Crystal	Space group	System	Theory	Remark	Result
HfWO<sub>5</sub>	Pmm2, #25	N<sub>O</sub> defect (site 6 of 6), with 10% nitrogen	B3LYP	doubtful: the moment doesn't fit the electron count, so bands are partly filled on this k-mesh	computed ε(lowest unoccupied) − ε(highest occupied) 0.000 eV; net spin magnetic moment per cell 1.129 μ_B; maximum atom-resolved spin moment 0.656 μ_B
rutile vanadium dioxide(100) surface	-	11.3 Å slab	RPBE	-	magnetic moment 0.3 Bohr magnetons per atom
AgAuS	Cmcm	-	PBEsol	-	volume per atom 20 A^3/atom
YAl<sub>3</sub>P<sub>4</sub>	Cm, #8	-	PBEsol	-	formation energy -0.6 eV atom⁻¹
BaZnAsF(100) surface	P4/nmm, #129	8.4 Å slab	r²SCAN+rVV10	-	E<sub>vac</sub> − E<sub>CBM</sub> 2.4 eV
Fe<sub>3</sub>CoPtNi(010) surface	Amm2, #38	3.7 Å slab	r2SCAN	-	magnetic moment 2.1 Bohr magnetons per atom
MnBiSbTe<sub>4</sub>	R3m, #160	two-dimensional (2D) nanosheet, 1-layer slab	LDA	-	ionisation energy 4.6 eV
cadmium chloride	R-3m, #166	two-dimensional (2D) nanosheet, 3L	r²SCAN+D3(BJ)	-	E<sub>vac</sub> − E<sub>CBM</sub> 4.0 eV